DFT results

Sn2STe (space group R-3m), Bi substituting for Sn, 1 in 14; SCAN (remark: doubtful: it relaxed to a cell whose proportions differ from the given one's by over 8%); substitution energy 0.64 eV